TiN(100) (clean surface), Co(CO)3(NO) adsorbed on a full inhibitor layer of aniline (bound by aniline → C6H6N* + ½ H2; 4.5 per nm²), less one molecule per cell,, 1.78 nm² periodic slab model
functional: transition-state theory on optB88-vdW//r2SCAN+rVV10
remark: not checked against measurements; it binds more strongly between the inhibitors; rates may be too high at low temperature; with estimated vibrations
Arrhenius activation energy of molecular desorption (250 °C): 0.48 eV
log10 of the rate constant of molecular desorption in s⁻¹ (150 °C): 11.0
log10 of the rate constant of molecular desorption in s⁻¹ (250 °C): 12.1
log10 of the rate constant of molecular desorption in s⁻¹ (350 °C): 12.8